We ran r2SCAN+rVV10 on the reaction SiH4(g) → SiH3* + H* (dissociative adsorption) at the two atoms of one dimer (bare Si and bare Si) on clean strained Si(001)-(2×1), ε$_{∥}$ = +1.5% (surface supercell of 2.44 nm²) and found that its difference in zero-point energy between the transition state and the adsorbed state is -0.02 eV, its ΔZPE of the transition state relative to the separated reactants is 0.02 eV, its ZPE correction to the adsorption energy of the unreacted adsorbed state is 0.04 eV and its ΔE$_{ZPE}$ of the product state, referenced to the separated reactants is 0.06 eV.

We ran r2SCAN+rVV10 on the reaction SiHCl3(g) → SiHCl2* + Cl* (dissociative adsorption) at the two atoms of one dimer (bare Si and bare Si) on otherwise H-covered Si0.5Ge0.5(001)-2×1 (2.46 nm² cell) (remark: one random arrangement of the alloy) and found that its difference in zero-point energy between the transition state and the adsorbed state is -0.01 eV, its ΔZPE of the transition state relative to the separated reactants is 0.00 eV, its ZPE correction to the adsorption energy of the unreacted adsorbed state is 0.01 eV and its ΔE$_{ZPE}$ of the product state, referenced to the separated reactants is 0.02 eV.